According to r2SCAN+rVV10, Te5 Ti1 (#63) has a crystal density of 5.94 g/cm^3, an energy relative to the most stable decomposition products of 5 meV/atom, an E_coh per atom of 3.32 eV/atom and a DOS at E_F of 0.11 per eV per atom.
At the DFT (PBEsol) level, Rh1 Ta1 (#123) shows a crystal density of 15.33 g/cm^3, an energy relative to the most stable decomposition products of 11 meV/atom and a DOS at E_F of 0.72 per eV per atom.
At the r2SCAN meta-GGA level, N3 Sc1 Zr2 (#164) shows a crystal density of 6.30 g/cm^3, an energy relative to the most stable decomposition products of 12 meV/atom, an E_coh per atom of 7.00 eV/atom and a DOS at E_F of 0.26 per eV per atom.
At the r2SCAN meta-GGA level, Nb2 S1 Te2 (#11) shows a crystal density of 6.80 g/cm^3, an energy relative to the most stable decomposition products of 37 meV/atom, an E_coh per atom of 4.85 eV/atom and a DOS at E_F of 0.37 per eV per atom.
According to r2SCAN meta-GGA, CrHf4N5 (R-3m) has a crystal density of 12.57 g/cm^3, an energy relative to the most stable decomposition products of 62 meV/atom, an E_coh per atom of 6.93 eV/atom and a DOS at E_F of 0.28 per eV per atom.
According to r2SCAN+rVV10, NiGaSn (F-43m) has a crystal density of 8.05 g/cm^3, an energy relative to the most stable decomposition products of 35 meV/atom, an E_coh per atom of 4.06 eV/atom and a DOS at E_F of 0.31 per eV per atom.
At the r2SCAN+rVV10 level, Ca1 Li1 Sb1 (#129) shows a crystal density of 3.78 g/cm^3 and an E_coh per atom of 3.30 eV/atom.
According to r2SCAN meta-GGA, Co1 Ge1 Sc1 (#62) (no spin) has a crystal density of 6.45 g/cm^3 and a DOS at E_F of 0.412 per eV per atom.
According to r2SCAN+U, MgMn2SnO6 (R3) has a crystal density of 5.35 g/cm^3 and an energy relative to the most stable decomposition products of 53 meV/atom.
According to r2SCAN meta-GGA, Hf1 N4 Sr1 Zr2 (#160) has a crystal density of 8.00 g/cm^3, an energy relative to the most stable decomposition products of 19 meV/atom, an E_coh per atom of 6.60 eV/atom and a DOS at E_F of 0.21 per eV per atom.
At the DFT (PBEsol) level, Co2 Si1 Zn1 (#123) shows a crystal density of 8.13 g/cm^3, an energy relative to the most stable decomposition products of -14 meV/atom and a DOS at E_F of 0.53 per eV per atom.
At the r2SCAN meta-GGA level, O4 Os1 Rb4 (#12) shows a crystal density of 5.11 g/cm^3, an energy relative to the most stable decomposition products of -49 meV/atom and an E_coh per atom of 3.91 eV/atom.
At the r2SCAN meta-GGA level, Ir2NiSi (I4/mcm) shows a crystal density of 15.10 g/cm^3, an energy relative to the most stable decomposition products of 5 meV/atom and a DOS at E_F of 0.43 per eV per atom.
At the r2SCAN meta-GGA level, Sr3Al2O6 (R3) shows a crystal density of 4.05 g/cm^3, an energy relative to the most stable decomposition products of 23 meV/atom and an E_coh per atom of 5.88 eV/atom.
According to r2SCAN meta-GGA, Ni2 Rh1 (#71) has a crystal density of 10.31 g/cm^3, an energy relative to the most stable decomposition products of 6 meV/atom, an E_coh per atom of 4.89 eV/atom and a DOS at E_F of 0.74 per eV per atom.
According to r2SCAN+rVV10, NH4NO3 (P-421m) has a crystal density of 1.82 g/cm^3, an energy relative to the most stable decomposition products of 211 meV/atom and an E_coh per atom of 3.60 eV/atom. In the lab, it shows a density of 1.666 g/cm³ (δ, rhombohedral or tetragonal, phase stable 84.2-125.2 C, measurement temperature uncertain). In the lab, NH4NO3 (solid, Pmmn) shows a cohesive energy of 2929.1 kJ/mol (enthalpy of atomisation at 298 K).